rev-vdW-DF2//r2SCAN+rVV10 predicts that methoxo(methyl)bis(methylcyclopentadienyl)hafnium adsorbed on a full inhibitor layer of ethanol (bound by EtOH → C2H5O* + ½ H2; 6.7 per nm²), less one molecule per cell, on clean tungsten (110) surface (supercell area of 1.48 nm²) (remark: not checked against measurements; the reference layer relaxed to a lower form) has an adsorption energy for molecular (undissociated) adsorption, negative if favorable of -0.58 eV.
rev-vdW-DF2//r2SCAN+rVV10 gives trimethoxy(propyl)silane adsorbed on clean ruthenium (0001) surface (supercell area of 1.01 nm²) (remark: this method missed its lab check on desorption) an adsorption energy for molecular (undissociated) adsorption, negative if favorable of -1.43 eV.
optB88-vdW//r2SCAN+rVV10 predicts that HfCl4 adsorbed on a full inhibitor layer of aniline (bound by aniline → C6H6N* + H*; 4.5 per nm²) on bare TiSi2 (C54) (001) (supercell area of 1.57 nm²) (remark: not checked against measurements; the slab has a lower form) has an adsorption energy for molecular (undissociated) adsorption, negative if favorable of -0.49 eV.
rev-vdW-DF2//r2SCAN+rVV10 predicts that MoO2Cl2 adsorbed on a full inhibitor layer of pivalic acid (bound by tBuCOOH → C5H9O* + O* + ½ H2; 2.6 per nm²) on bare Mo(110) (1.54 nm² cell) (remark: not checked against measurements; it binds more strongly between the inhibitors) has an adsorption energy for molecular (undissociated) adsorption, negative if favorable of -0.35 eV.
rev-vdW-DF2//r2SCAN+rVV10 gives MoO2Cl2 adsorbed on a full inhibitor layer of ethanethiol (bound by EtSH + OH* → C2H5S* + H2O; 4.5 per nm²), less one molecule per cell, on non-crystalline Al2O3 with 7.2 surface OH groups per square nanometer (supercell area of 1.11 nm²) (remark: not checked against measurements; one patch of a glass that a learned potential made; the slab has a lower form) an adsorption energy for molecular (undissociated) adsorption, negative if favorable of -0.98 eV.
r2SCAN+rVV10 predicts that BCl3 adsorbed on 2×1 reconstruction of the Si0.5Ge0.5 (100) surface terminated with one chlorine per dimerized atom (supercell area of 1.22 nm²) (remark: not checked against measurements; one random arrangement of the alloy) has an adsorption energy for molecular (undissociated) adsorption, negative if favorable of -0.26 eV.
optB88-vdW//r2SCAN+rVV10 gives MoF6 adsorbed on clean platinum (111) surface (supercell area of 1.07 nm²) (remark: not checked against measurements; a structure isn't fully relaxed; its electronic state is in doubt) an adsorption energy for molecular (undissociated) adsorption, negative if favorable of -0.53 eV.
HSE06-D3(BJ)//r2SCAN+rVV10 predicts that tricarbonyl(trimethylenemethane)ruthenium adsorbed on noncrystalline SiO2 with a surface Si-CH3 concentration of 4.1 per nm² (supercell area of 1.45 nm²) (remark: not checked against measurements; one patch of a glass that a learned potential made; the slab may have a lower form) has an adsorption energy for molecular (undissociated) adsorption, negative if favorable of -0.63 eV.